{"compound": "Ga2Al3As3Sb2", "space_group": "Imm2", "method": "MACE-MPA-0+D3(BJ) (machine-learned potential)", "remark": "without LO-TO splitting", "highest phonon wavenumber at q = 0 (without LO–TO splitting) [1/cm]": 343}
{"compound": "D022 TaNi3", "system": "ε_biax = -2.4% in the (100) plane", "method": "r²SCAN", "near-Fermi-level density of states (DOS, window half-width ≈ 0.2 eV) [states/eV per atom]": 0.369, "average vF [10⁵ m/s]": 4.512, "ΔE vs. the undeformed cell [meV/atom]": 14.11, "avg. in-plane stress (+ = tension) [GPa]": -8.130}
{"compound": "barium", "space_group": "#229", "method": "GGA-PBEsol", "λ": 0.273, "electron mean free path (EMFP) at 300 K [nm]": 9.168}
{"compound": "Rh2ZnAl", "space_group": "#225", "system": "under uniaxial strain of -1% in the [001] direction", "method": "LDA", "frequency of the lowest Γ-point optical mode (negative values denote imaginary frequencies) [1/cm]": 203.6}